DFT results

Compound	System	Functional	Remark	Result
slab model of the orthorhombic Pca21 ZrO2 (111) surface (free-standing, 2 cation layers)	polar axis ∥ c, 4 (O → 2 F)/46 Å² on each face, +/− faces defined by as-cut P	r²SCAN+rVV10	not checked against measurements; the film left that phase as it relaxed, and what it became depends on the search; the phase may yet survive in DFT; the k-mesh can miss a band edge	electron affinity (polarization's negative face) 5.19 eV
slab model of the orthorhombic Pca21 Hf0.5Zr0.5O2 (101) surface (free-standing, 8 cation layers)	c as the polar axis, Hf layers alternating with Zr layers, each surface carrying 3 adsorbed NH3 per 37 Å²	one-shot HSE06 on r²SCAN+rVV10 orbitals and geometries	not checked against measurements; it may have no barrier to the lower form; some molecules are loosely bound and turn easily; sensitive to the arrangement of H; only metastable; the k-mesh can miss a band edge	electron affinity (from the bulk band edge, polarization's positive face) -0.59 eV; electron affinity (from the bulk band edge, polarization's negative face) 0.50 eV